formula & space group & system & functional & remark & result \\
\hline
nitrided SiO2 on Si(001) & - & Si dangling bond (backed by three Si, a model of the Pb1 centre) with added H near the interface, 0.6 Å into the Si from interface 2 & HSE06 hybrid DFT & one site in one model; shallow levels aren't counted; a lower structure may be missing & charge state stable for all Fermi levels in the Si band gap 0.00 e \\
surface reaction Mo(CH2CHCH2)4_ads → Mo(CH2CHCH2)3(CH2CHCH)_ads + H_ads on single-crystal Mo(110) & - & - & harmonic transition-state theory on optB88-vdW//rev-vdW-DF2 & the same calculation in rev-vdW-DF2 missed its lab check on barriers; the barrier may be too low, as DFT didn't follow the whole path & log10 k_fwd (s⁻¹) at 200 °C 7.1; log10 k_fwd (s⁻¹) at 300 °C 8.1; log10 k_fwd (s⁻¹) at 400 °C 8.8; log10 of the site-normalized backward rate constant in s⁻¹ at unit coverages, 300 °C -28.0; log10 of the probability of reaction per surface impingement from the gas at 300 °C 0.0 \\
ionizing electron–Mo(O2CH) collision yielding neutral Mo, a rearranged O2CH cation and 2 free electrons in the gas phase & - & - & B2GP-PLYP-D3(BJ)//ωB97X-D3(BJ) & not checked against measurements & thermochemical threshold at 0 K 11.29 eV \\
gas-phase electron-impact dissociative ionization e + Ru(CO)(N2) → Ru(CO)⁺ + N2 + 2e & - & - & ωB97M-V//ωB97X-D3(BJ) & not checked against measurements & thermochemical threshold at 0 K 8.16 eV \\
In-Zn-O in the amorphous phase (In:Zn at. ratio 1:1) & - & O atom (bonded to 1 In and 3 Zn; 2.62 Å from the defect) at an O vacancy holding two H (charge +2; as one H on metal and a hydroxyl; the missing O was bonded to 3 In and 1 Zn; nearest metals Zn at 1.9 Å, In at 2.2 Å, In at 2.2 Å, In at 2.7 Å and Zn at 3.3 Å) & r2SCAN meta-GGA & not checked against measurements; a learned potential made the glass; the structure isn't a minimum in HSE06; without the cell's charged background, about 0.2 eV higher per unit of positive charge; with the core hole its sign may differ & initial-state O 1s core-level binding energy shift relative to the O average in the defect-free film 0.15 eV; initial-state O 1s core-level binding energy shift relative to the same atom in the defect-free structure 0.22 eV \\
initially bare TiN(100), then modified (N replaced by O: 5.6 per nm²) & - & recoil ejection of O from the surface, O atom 0.16 Å below the topmost atom, with 5 O-Ti bonds to the surface, 9.549 eV recoil along the outward surface normal, 0.71 nm² cell, 0 K, single trajectory & r2SCAN molecular dynamics & - & pull-back force on O at 5.07 fs 1.61 eV/Å; pull-back force on O at 10.37 fs 2.98 eV/Å; pull-back force on O at 15.19 fs 3.68 eV/Å; pull-back force on O at 21.84 fs 3.59 eV/Å; pull-back force on O at 29.98 fs 2.17 eV/Å; pull-back force on O at 38.12 fs 1.31 eV/Å \\
amorphous Al2O3 surface with an OH density of 7.2 nm⁻² & - & reaction [C4H12NSi]* + Mo(MeCp)(CO)2(NO) → [C4H12NSi]Mo(MeCp)(CO)(NO)* + CO (Mo(MeCp)(CO)2(NO) = dicarbonyl(methylcyclopentadienyl)(nitrosyl)molybdenum) at a full inhibitor layer of bis(dimethylamino)dimethylsilane (bound by SiMe2(NMe2)2 + H* → SiC4H12N* + C2H7N; 1.8 per nm²), surface cell area 1.11 nm², p = 10 Pa & transition-state theory on optB88-vdW//r2SCAN+rVV10 & not checked against measurements; an unconfirmed saddle; one patch of a glass that a learned potential made; the slab has a lower form; with estimated vibrations & log10 of the net rate per site in s⁻¹ at 150 °C, ignoring competing reactions -17.0; log10 of the net rate per site in s⁻¹ at 250 °C, ignoring competing reactions -14.3; log10 of the net rate per site in s⁻¹ at 350 °C, ignoring competing reactions -12.4 \\
bare Ru(0001) & - & reaction Cl* + SiH3* → SiH3Cl (ligand's removal by a reducing agent's fragment; following SiH3Cl → SiH3* + Cl*; the grafted Si is bonded to three Ru of the surface), 1.01 nm² cell & r2SCAN+rVV10 & not checked against measurements; other bonds change too & overall reaction energy, products separated 4.03 eV; reaction energy to the adsorbed products, before desorption 0.62 eV; energy needed to release the adsorbed product into the gas phase 3.41 eV \\
vapor-phase elimination of atomic H from ZrH2F to give ZrHF & - & - & PBE0-D3(BJ)//ωB97X-D3(BJ) & not checked against measurements & D_0 3.01 eV \\
interstitial Cl in amorphous In-Ga-Zn-O with an In:Ga:Zn atomic ratio of 3:1:1 & - & site where the -1 charge state is a chloride anion, Cl coordinated to one Zn at 2.36 Å and two In at 2.60 and 2.62 Å, E_F at the conduction band edge, with respect to 1/2 Cl2 & r2SCAN meta-GGA & a learned potential made the glass; not checked against measurements; one site in one model; includes a lasting rearrangement of the glass & E_form, charge state -1 -1.03 eV \\
the gas-phase dissociative ionization e⁻ + ReF2 → ReF + F⁺ + 2 e⁻ & - & - & r2SCAN-D4//ωB97X-D3(BJ) & not checked against measurements; a ground state's spin is unsure & thermochemical threshold at 0 K 23.20 eV \\
amorphous SiO2 surface with an OH density of 4.1 nm⁻² & - & reaction O-H* + Ti(NMe2)4 → O-Ti(NMe2)3* + HNMe2 (Ti(NMe2)4 = tetrakis(dimethylamido)titanium) at a full inhibitor layer of acetic acid (bound by AcOH + OH* → C2H3O2* + H2O; 3.4 per nm²), 1.45 nm² supercell & ωB97M-V//r2SCAN+rVV10 & not checked against measurements; one patch of a glass that a learned potential made; the slab has a lower form & energy of the adsorbed products relative to the separated reactants -0.70 eV; ΔE_rxn (separated reactants → separated products) -0.55 eV \\
gas-phase dissociative electron attachment e⁻ + InHMe → InMe + H⁻ & - & - & PBE0-D3(BJ)//ωB97X-D3(BJ) & not checked against measurements & thermochemical threshold at 0 K 0.79 eV \\
interstitial H in amorphous In-Ga-Zn-O with an In:Ga:Zn atomic ratio of 5:1:3 & - & structure 2, 168 atoms per cell, E_F = E_C, μ = ½E(H2) & HSE06 (relaxed in HSE06) & a learned potential made the glass; not checked against measurements; includes a lasting rearrangement of the glass & lowest formation energy over all sites for a hydroxyl next to two trapped electrons at charge -1 -0.01 eV \\
[Fe(C3H2O4)(H2O)4]^+ + C3H2O4^2- = [Fe(C3H2O4)2(H2O)2]^- + 2 H2O (aqueous) & - & ligand, in any protonation state: malonate & ωB97M-V/SMD//B3LYP-D4 with 12 explicit outer waters & this method missed its lab check; the method's mean absolute error on like measurements is 1.8 log units & log10 of the stability constant at 25 °C 7.5; standard reaction free energy ΔG° at 25 °C -42.7 kJ/mol \\
amorphous HfO2 surface with an OH density of 6.7 nm⁻² & - & tetrakis(ethylmethylamido)hafnium adsorbed on a full inhibitor layer of (dimethylamino)trimethylsilane (bound by SiMe3(NMe2) + H* → SiC3H9* + C2H7N; 2.5 per nm²), less one molecule per cell,, surface cell area 1.19 nm², p = 10 Pa & transition-state theory on HSE06-D3(BJ)//r2SCAN+rVV10 & not checked against measurements; crowded by its periodic images; one patch of a glass that a learned potential made; with estimated vibrations & log10 of the equilibrium fractional coverage of the molecular (non-dissociated) precursor state at 250 °C, ignoring its reactions -3.9 \\
monoclinic Ga2O3 & - & nitrogen at an interstitial site, charge +2, spin 1/2, about C1 symmetry, nucleus: N with 2 O at 1.30 to 1.35 Å and 1 Ga at 1.98 Å, part of the defect and with the most spin & r2SCAN on HSE06 geometries & - & ¹⁴N nuclear quadrupole coupling constant 5.03 MHz; ∫(ρ↑ − ρ↓) dV over the atom's Voronoi cell 0.619 electrons \\
bilayer of WSSe (Se-W-S from the bottom) on MoSSe (Se-Mo-S from the bottom) in AbA AcA stacking & - & stacking written from the bottom layer up, anion sites capitalized, lattice mismatch fully accommodated by strain & DFT-LDA & not checked against measurements & energy relative to AbA BaB stacking 72.43 meV per unit cell; vertical separation between the closest atomic planes of neighboring layers 3.670 angstrom; out-of-plane potential difference (top minus bottom, in vacuum) -1339.3 mV \\
elementary step AlBrI3* + * → AlI3* + Br* on Al3Ta(110) with Al termination & - & - & harmonic transition-state theory on RPBE//rev-vdW-DF2 & - & log10 of the site-normalized backward rate constant in s⁻¹ at unit coverages, 300 °C 4.3 \\
a single Ir adatom on Ni(111) & - & - & transition-state theory on r2SCAN+rVV10 with RPBE's prefactor & this method missed its lab check on barriers; only a scale, as the barrier is under 3 kT & hop frequency per pathway in the easiest direction at 25 °C 1.8e+11 s⁻¹; hop frequency per pathway in the easiest direction at 100 °C 2.9e+11 s⁻¹; hop frequency per pathway in the easiest direction at 250 °C 5e+11 s⁻¹; hop frequency per pathway in the easiest direction at 400 °C 6.7e+11 s⁻¹ \\
single Pd atom on suspended single-layer 1H-MoSe2 with one V_Se in the top face & - & - & RPBE on r2SCAN+rVV10 geometries & not checked against measurements & permeation barrier through the sheet from the upper side, relative to the adsorption site where the atom lands 4.95 eV; through-layer migration barrier for an atom landing on the lower face, relative to its landing site 3.04 eV \\
YAG (Y3Al5O12) & - & yttrium-site ruthenium & r2SCAN meta-GGA & the spin is unsure & μ_Ru in the PAW sphere at defect charge state q = -2 0.95 μB \\
beta-Si3N4 & P63/m & Si on N's site next to interstitial H, charge -1, spin 1/2, on the N site with 3 Si at a mean 1.74 Å, about C1 symmetry, nucleus: Si with 3 N at 1.77 to 1.78 Å and 1 Si at 2.22 Å, 2.22 Å from the atom with the most spin & PBEsol on HSE06 geometries & this charge is never the stable one; the isotropic part lacks core polarization & isotropic hyperfine interaction with the ²⁹Si nucleus -362 MHz; axial component b of the ²⁹Si hyperfine tensor (A∥ = a + 2b) -16.2 MHz \\
fcc Cu & - & r2SCAN-relaxed structure & LAK + Boltzmann transport with a constant mean free path & not checked against measurements & three-axis-averaged transverse orbital Δρ/ρ(0) at Bℓ = 100 T nm (ℓ the mean free path) 0.027 %; three-axis-averaged transverse orbital Δρ/ρ(0) at Bℓ = 1000 T nm (ℓ the mean free path) 2.0 %; relative resistivity change from orbital motion in a longitudinal magnetic field, averaged over three axes at Bℓ = 100 T nm 0.062 %; relative resistivity change from orbital motion in a longitudinal magnetic field, averaged over three axes at Bℓ = 1000 T nm 4.8 % \\
Ge(111) surface covered with adsorbed hydrogen & - & reaction SnCl4(g) + H* → SnCl3* + HCl(g) (exchange with a surface group; the two bonds swap partners) at a surface Ge atom, 1.25 nm² surface cell & r2SCAN+rVV10 & - & TS distance between the Sn and Ge atoms that become bonded 3.10 angstrom; TS distance between the Cl and H atoms that become bonded 1.79 angstrom; TS bond length of the Sn–Cl bond that is cleaved 2.65 angstrom; TS bond length of the Ge–H bond that is cleaved 1.78 angstrom; lower bound on the TS imaginary frequency 794 cm⁻¹ \\
clean AlN(0001)-(2×2) surface with Al adatoms & - & reaction H2(g) → H* + H* (dissociative adsorption; H goes to the Al rest atom and H to the Al adatom) at an adatom and the nearest rest atom (bare Al and bare Al), 1.00 nm² supercell & HSE06-D3(BJ)//r2SCAN+rVV10 & r2SCAN+rVV10 missed its lab check on barriers & transition-state energy above the adsorbed reactants 0.13 eV; relative energy of the TS (separated reactants = 0) -0.25 eV; energy barrier in the reverse direction 1.32 eV \\
Ga-Zn-O in the amorphous phase (Ga:Zn at. ratio 1:2) & - & O atom (bonded to 2 Ga at 1.80 to 1.81 Å), undefected host, quenched structure no. 2 & r2SCAN meta-GGA & such values missed their lab check; a learned potential made the glass; the sign means little, as η is near 1 & nuclear quadrupole coupling constant C_Q of ¹⁷O -4.66 MHz; electric-field-gradient (EFG) asymmetry η 0.91 \\
gas-phase DI channel e⁻ + CF3CH=CHCF3 → 2e⁻ + CF3CHCCF3 + H⁺ & - & parent molecule: (E)-1,1,1,4,4,4-hexafluoro-2-butene & ωB97M-V//ωB97X-D3(BJ) & - & thermochemical threshold at 0 K 18.38 eV \\
clean W(110) & - & reaction Hf(NEtMe)4 → C12H31HfN4* + H* (by C-H scission; Hf(NEtMe)4 = tetrakis(ethylmethylamido)hafnium) at a full inhibitor layer of butanal (bound by butanal → C4H7O* + ½ H2; 4.0 per nm²), surface cell area 1.48 nm², p = 10 Pa & transition-state theory on rev-vdW-DF2//r2SCAN+rVV10 & not checked against measurements; an unconfirmed saddle; with estimated vibrations & Arrhenius parameter E_a for the rate constant from the adsorbed state at 250 °C 1.88 eV; decadic logarithm of the rate coefficient in s⁻¹ for reaction out of the adsorbed state at 250 °C -8.7; log10(k_−1/s⁻¹) for the reverse step at 250 °C 8.3; log10 of the reaction probability at 250 °C -24.7 \\
polar o-HfO2 co-doped on the cation sublattice with Sc (12.5%) and Nb (12.5%) & - & zero external stress, one special quasi-random Hf24Sc4Nb4O64 cell, domain-wall-free switching with interchange of the spacer and polar layers & DFT-LDA & the same calculation in r2SCAN+rVV10 missed its lab check; real films switch at far lower fields & ideal coercive field from the steepest point of the switching energy profile, forward 18.8 MV/cm; theoretical intrinsic coercivity from the steepest slope of the polarization-reversal path, backward 18.1 MV/cm \\
non-crystalline In–Ga–Zn oxide with [In]:[Ga]:[Zn] = 1:3:2 & - & Zn atom (bonded to 5 O at 2.00 to 2.12 Å), undefected host, quenched structure no. 4 & LAK on r2SCAN geometries & such values missed their lab check; a learned potential made the glass & C_Q(⁶⁷Zn) -15.8 MHz \\
non-crystalline In–Ga–Zn oxide with [In]:[Ga]:[Zn] = 4:1:1 & - & In atom (bonded to 7 O at 2.05 to 2.55 Å), undefected host, quenched structure no. 3 & r2SCAN meta-GGA & such values missed their lab check, which had only other elements; a learned potential made the glass & ¹¹⁵In NQCC (C_Q) -326 MHz; electric-field-gradient (EFG) asymmetry η 0.50 \\